DFT results

## HfTeSe [C2/m], external pressure of 2 GPa
SCAN+rVV10 results
cell volume per atom: 26.4 A^3/atom

## YSc2InN [P4/mmm], uniaxial strain ε = +0.75% along [110]
PET-OMAD-S (machine-learned potential) results
cell volume per atom: 18.8 A^3/atom

## Ti6Si2C [P4/mmm]
PBEsol results
elastic constant C33: 198.7 GPa
elastic constant C44: 82.70 GPa
νH: 0.301
longitudinal wave velocity of the polycrystalline aggregate: 7.346 km s⁻¹
S-wave velocity of the polycrystalline material: 3.922 km s⁻¹
Debye temperature from elastic wave velocities: 537.4 K

## ordered Mg0.5Zn0.5S0.75Se0.25 [P3m1], uniaxial strain ε = +1% along [11-20]
PBEsol results
cell volume per atom: 21.8 A^3/atom